According to RPBE, 2H-SiC (wurtzite input cell) (remark: doubtful: it includes the strain energy of another functional's geometry) has a ΔE relative to P63mc (form 1) of 3.89 meV per atom.